ZrSe2 (#164), uniaxial strain ∥ [11-20]: -3%
functional: LDA
E_strain: 7.721 meV/atom
uniaxial stress σ (positive in tension): -3.279 GPa

BN (#187), +2% biaxial strain in (0001), no Poisson relaxation
functional: LDA
remark: doubtful
orientationally averaged effective hole mass (harmonic average): 0.939 mₑ